DFT results

Ga2AlN3 in Cm, C substituting for N (site 4 of 6), 8.33% C | DFT-PBEsol | a-axis lattice constant: 16.57 angstrom | unit-cell parameter b: 3.151 angstrom | lattice parameter c: 5.141 angstrom | mean dopant-site bond length (CN = 4): 1.962 angstrom | volume change per atom: 1.080 %